| formula | space group | functional | remark | net magnetization [Bohr magnetons per atom] |
|---|---|---|---|---|
| cubic perovskite CuLaO3 | - | r2SCAN meta-GGA | - | 0.00 |
| HfIr | Pnma | DFT (PBE) | - | 0.00 |
| RbLuSe2 | R-3m | DFT (PBE) | - | 0.00 |
| BaFe2O4 | Fmmm | r2SCAN meta-GGA | - | 0.00 |
| monoclinic BeF5Sb | P21 | r²SCAN+rVV10 | - | 0.00 |
| β-potassium silanide | - | r2SCAN meta-GGA | - | 0.00 |
| orthorhombic LiMn3O4 | Cmmm | r2SCAN meta-GGA | - | 0.05 |
| tetragonal Cl4HgLi2 | I-4 | HSEsol | - | 0.00 |
| cubic zirconium monophosphide | Fm-3m | r2SCAN meta-GGA | - | 0.00 |
| rock-salt chromium(II) sulfide | - | r2SCAN meta-GGA | - | 0.00 |
| orthorhombic GaSnV6 | Pmna | DFT (PBE) | - | 0.00 |
| tetragonal NiOs2Ta | P4/mmm | r2SCAN meta-GGA | - | 0.00 |
| hexagonal H2Ir3U3Zn3 | P-62m | r2SCAN meta-GGA | the magnetic order is undecided | 0.00 |
| tetragonal barium oxide | P4/nmm | r2SCAN meta-GGA | - | 0.00 |
| monoclinic Ag4Cr3K2O12 | C2/m | r²SCAN+U | - | 0.00 |
| triclinic F6Fe2Li | P1 | r²SCAN+U | - | 0.11 |